Computed values

According to ωB97M-V//r²SCAN+rVV10, SiHMe3 adsorbed on dried amorphous SiO2, with strained, exposed Si and 1.4 free OH per nm² (coverage 0.69 per nm², reacted: split into SiC3H9 (on O) and H (on Si), 1 Si-H bond opened) (remark: the same calculation in r2SCAN+rVV10 missed its lab check; one small patch, and a learned potential made the glass; the surface is metastable, as it has a lower form; other products may be lower) has a reactive adsorption energy relative to the gas-phase molecule (negative = exothermic) of -3.14 eV.